Calculated properties

When cubic C3GeSi4 (P-43m) is calculated with WC (remark: doubtful: it includes the strain energy of another functional's geometry), the energy of formation is 0.2 eV per atom.
We ran SevenNet-0 (machine-learned potential) on WMoN2 (P3m1) and found that its energy of formation is -0.4 eV per atom.
We ran PBEsol on monoclinic C3O8Sn (C2) and found that its energy of formation is -1.1 eV per atom.
When monoclinic ordered Ta0.4Nb0.6As (C2/m) is calculated with PET-OMat-S (machine-learned potential), the energy of formation is -0.2 eV per atom.
We ran PBEsol+D3(BJ) on Mg2SnSiN4 (I-4) (remark: doubtful: it includes the strain energy of another functional's geometry) and found that its energy of formation is -1.1 eV per atom.
We ran AM05 on trigonal MoN2Nb (P-3m1) and found that its energy of formation is -1.0 eV per atom.
We ran r2SCAN on rhombohedral Cd4HgRh2Si (R3m) (remark: doubtful: it includes the strain energy of another functional's geometry) and found that its energy of formation is 0.0 eV per atom.
When rhombohedral ordered Mg0.5Zn0.5SnO3 (R3) is calculated with PBEsol (remark: doubtful: it includes the strain energy of another functional's geometry), the energy of formation is -1.9 eV per atom.
We ran PBE on cubic NiSiV6 (Pm-3) and found that its energy of formation is -0.3 eV per atom.
We ran LDA on MgZnTe2 (P3m1) and found that its energy of formation is -0.6 eV per atom.
When cubic Co7Ge6Zr4 (Im-3m) is calculated with SevenNet-0 (machine-learned potential), the energy of formation is -0.6 eV per atom.
We ran PBE on BaFe2SnO6 (P4/mmm) and found that its energy of formation is -1.5 eV per atom.
We ran PBE on tetragonal Se5SiW (I4mm) (remark: doubtful: it includes the strain energy of another functional's geometry) and found that its energy of formation is 0.3 eV per atom.
When rhombohedral AgSeTeY (R3m) is calculated with RPBE (remark: doubtful: it includes the strain energy of another functional's geometry), the energy of formation is -1.0 eV per atom.
When CsCd4P3 (R-3m) is calculated with r2SCAN, the energy of formation is -0.3 eV per atom.
We ran MACE-MPA-0 (machine-learned potential) on tetragonal CdCuO4Pb2 (P4/mmm) and found that its energy of formation is -0.9 eV per atom.
We ran PBE on tetragonal HfSiTe (P4/nmm) (remark: doubtful: it includes the strain energy of another functional's geometry) and found that its energy of formation is -0.7 eV per atom.
We ran rVV10 on tetragonal ordered CdTe0.5Se0.5 (P4mm) and found that its energy of formation is -0.4 eV per atom.
When Hf2TaS5Se (P3m1) is calculated with PBE+D3(BJ), the energy of formation is -1.4 eV per atom.
When tetragonal Cl6HgPb2 (I4/mmm) is calculated with r2SCAN, the energy of formation is -1.0 eV per atom.
We ran PBE on rhombohedral ordered Sc0.6Al0.4N (R-3m) (remark: doubtful: it includes the strain energy of another functional's geometry) and found that its energy of formation is -1.6 eV per atom.
When HfSn3S4O4 (Cmmm) is calculated with r2SCAN (remark: doubtful: it includes the strain energy of another functional's geometry), the energy of formation is -1.3 eV per atom.
When monoclinic ordered Sc0.25In0.25Al0.5N (Pm) is calculated with PBEsol, the energy of formation is -1.1 eV per atom.
We ran PBE on BaPbSn2O6 (P4/mmm) (remark: doubtful: it includes the strain energy of another functional's geometry) and found that its energy of formation is -1.7 eV per atom.